{"formula": "interstitially incorporated H2 molecule in amorphous InGaZnO4 prepared by melt quenching at 3 K/ps", "case": "avg. of sites next to voids, E_C − E_F = 0, ref. H2(g)", "xc": "DD-PBE0", "remark": "a learned potential made the glass; not checked against measurements", "formation energy (charge 0, where H2 stays whole) [eV]": 0.27}
{"formula": "Mo(CH2CHCH2)/Mo(110) adsorption system", "xc": "optB88-vdW//rev-vdW-DF2", "remark": "the same calculation in rev-vdW-DF2 missed its lab check", "formation energy (against Mo(s), CH4(g) and H2(g)) [eV]": 2.41}
{"formula": "Mo(NH2)(PF3)* on the Mo/N-terminated β-Mo2N(001) surface", "xc": "r2SCAN+rVV10//rev-vdW-DF2", "remark": "the same calculation in rev-vdW-DF2 missed its lab check; some starts fell apart, so it may be short-lived", "formation energy (against Mo(s), HF(g), PH3(g), NH3(g) and H2(g)) [eV]": -3.08}
{"formula": "SiH2CH3 adsorbed on Si-terminated ZrSi2(021) (axes c < a < b)", "xc": "rev-vdW-DF2", "remark": "this method missed its lab check", "formation energy (against CH4(g), SiH4(g) and H2(g)) [eV]": -1.01}
{"formula": "incoming C atom adsorbed on Ru(0001) with 5.9 N per nm² already on the surface", "case": "supercell area of 1.02 nm²", "xc": "RPBE//rev-vdW-DF2", "remark": "the same calculation in rev-vdW-DF2 missed its lab check on clean surfaces", "formation energy (against CH4(g) and H2(g)) [eV]": 2.51, "change in adsorption energy from the clean surface (positive if weaker) [eV]": 1.05}
{"formula": "O-site N dopant in amorphous InGaZnO (In/Ga/Zn = 5/1/3)", "case": "site-averaged, Fermi level at the conduction band minimum (n-type limit), ½N2 and ½O2 references", "xc": "DD-PBE0", "remark": "a learned potential made the glass; not checked against measurements, and a related check on crystals missed; a single hole may be bound too weakly", "formation energy (charge 0) [eV]": 4.73}
{"formula": "interstitial O in amorphous In-Zn-O with an In/Zn atomic ratio of 1/1", "case": "at a site where it rests at charge 0 as a peroxide ion, with O bonded to Zn at 2.04 Å, In at 2.21 Å, Zn at 2.27 Å, and O bonded to Zn at 2.07 Å, In at 2.17 Å, Zn at 2.28 Å, Fermi level at the conduction band minimum, against ½O2", "xc": "HSE06 (relaxed in HSE06)", "remark": "a learned potential made the glass; not checked against measurements, and a related check on crystals missed; one site in one model", "formation energy (charge 0) [eV]": 0.63, "formation energy (charge -1) [eV]": 0.33, "formation energy (charge -2) [eV]": -0.37}
{"formula": "SiClI on Si-terminated NbSi2(10-12)", "xc": "RPBE//rev-vdW-DF2", "remark": "the same calculation in rev-vdW-DF2 missed its lab check; some starts fell apart, so it may be short-lived", "formation energy (against HCl(g), SiH4(g), HI(g) and H2(g)) [eV]": -1.43}
{"formula": "HfN", "sg": "Fm-3m, No. 225", "case": "neutral v(Hf)", "xc": "r²SCAN", "remark": "not checked against measurements", "formation energy (against bulk Hf) [eV]": 1.31}
{"formula": "BI/Cu(111) adsorption system", "xc": "optB88-vdW//rev-vdW-DF2", "remark": "the same calculation in rev-vdW-DF2 missed its lab check", "formation energy (against BH3(g), HI(g) and H2(g)) [eV]": -1.09}
{"formula": "fluorine interstitial defect in amorphous In-Ga-Zn oxide of metal composition In:Ga:Zn = 1:1:4", "case": "site where it relaxes to a fluoride ion in the -1 charge state, F coordinated to Zn (1.92 Å) and In (2.11 Å), Fermi level at the CBM, relative to ½F2", "xc": "HISS", "remark": "a learned potential made the glass; not checked against measurements; one site in one model", "formation energy (charge -1) [eV]": -3.61}
{"formula": "CH3CNHCH3 on Ni-terminated δ-Ni2Si(100), indexed with b < a < c", "xc": "rev-vdW-DF2", "remark": "this method missed its lab check", "formation energy (against CH4(g), NH3(g) and H2(g)) [eV]": 2.20}
{"formula": "O-site N dopant in amorphous InGaZnO (In/Ga/Zn = 3/1/1)", "case": "for E_F at the conduction band minimum and ½N2 and ½O2 reservoirs, at the oxygen site formerly bound to gallium at 1.85 and 1.95 Å and indium at 2.16 Å", "xc": "HSE", "remark": "a learned potential made the glass; not checked against measurements, and a related check on crystals missed; one site in one model", "formation energy (charge +1) [eV]": 4.25, "formation energy (charge -1) [eV]": 4.53}
{"formula": "Ta(CH3CH(CH2)CH3)Cl4 adsorbed on Al-terminated Al3Ta(110)", "xc": "rev-vdW-DF2", "remark": "this method missed its lab check", "formation energy (against Ta(s), CH4(g), HCl(g) and H2(g)) [eV]": -2.53}
{"formula": "oxygen vacancy near the SiO2/Si(111) interface", "case": "in a-SiO2 2.2 Å from interface 2, at a site bound to 2 Si, Fermi energy at the Si valence-band edge, against the isolated O2 molecule", "xc": "HISS", "remark": "one site in one model; probably a metastable form; not checked against measurements", "formation energy (charge +2) [eV]": 5.90, "formation energy (charge +1) [eV]": 6.73}
{"formula": "CHC(C)O adsorbed on Rh(211) with an O precoverage of 5.6 nm⁻²", "case": "supercell area of 1.07 nm²", "xc": "RPBE//rev-vdW-DF2", "remark": "the same calculation in rev-vdW-DF2 missed its lab check on clean surfaces; the search may have missed a lower arrangement of the layer", "formation energy (against CH4(g), H2O(g) and H2(g)) [eV]": 5.51, "change in adsorption energy from the clean surface (positive if weaker) [eV]": 0.90}
{"formula": "NH2NH adsorbed on Ir(111) with an F precoverage of 13.6 nm⁻²", "case": "supercell area of 1.03 nm²", "xc": "r2SCAN+rVV10//rev-vdW-DF2", "remark": "the same calculation in rev-vdW-DF2 missed its lab check on clean surfaces", "formation energy (against NH3(g) and H2(g)) [eV]": -1.12, "change in adsorption energy from the clean surface (positive if weaker) [eV]": -1.39}
{"formula": "interstitial F in amorphous Ga-Zn oxide (Ga:Zn = 1:1)", "case": "at a site where it rests at charge -1 as a fluoride ion, with F bonded to Zn at 1.97 Å, Ga at 2.05 Å, Zn at 2.43 Å, Fermi level at the conduction band minimum, against ½F2", "xc": "DD-PBE0", "remark": "a learned potential made the glass; not checked against measurements; one site in one model", "formation energy (charge -1) [eV]": -4.15}
{"formula": "CoI on Co/Si-terminated CoSi(100)", "xc": "RPBE//rev-vdW-DF2", "remark": "the same calculation in rev-vdW-DF2 missed its lab check", "formation energy (against Co(s), HI(g) and H2(g)) [eV]": -0.92}
{"formula": "Cl on O's site in amorphous In-Ga-Zn oxide (In:Ga:Zn = 2:1:1)", "case": "at an O site originally bonded to Ga at 1.84 Å, Zn at 1.86 Å, In at 2.14 Å, Fermi level at the conduction band minimum, against ½Cl2 and ½O2", "xc": "r²SCAN", "remark": "a learned potential made the glass; not checked against measurements; one site in one model", "formation energy (charge -1) [eV]": 2.88}
{"formula": "self-trapped holes (a peroxide at charge +2) in amorphous In-Ga oxide (In:Ga = 1:1)", "case": "on atoms within a few Å of an O site at the top of the valence band, originally bonded to Ga at 1.85 Å, In at 2.06 Å, In at 2.16 Å, Fermi level at the conduction band minimum, against the perfect film", "xc": "HISS", "remark": "a learned potential made the glass; not checked against measurements, and a related check on crystals missed; one site in one model", "formation energy (charge +2) [eV]": 4.26}
{"formula": "hydrogen adatom at the silicon-terminated (112) face of tetragonal MoSi2", "xc": "RPBE//rev-vdW-DF2", "remark": "the same calculation in rev-vdW-DF2 missed its lab check", "formation energy (against H2(g)) [eV]": -0.47}
{"formula": "SiHOC(CH3)(CHC(CH3)(O)) adsorbed on Ni/Si-terminated NiSi(010) (axes b < a < c)", "xc": "rev-vdW-DF2", "remark": "this method missed its lab check", "formation energy (against CH4(g), H2O(g), SiH4(g) and H2(g)) [eV]": 2.34}
{"formula": "Ti(N(CH3)2)3Cp adsorbed on N/Ti-terminated TiN(100)", "xc": "rev-vdW-DF2", "remark": "this method missed its lab check", "formation energy (against Ti(N(CH3)2)3Cp(g)) [eV]": -0.88, "formation energy (against Ti(s), CH4(g), NH3(g) and H2(g)) [eV]": 8.48}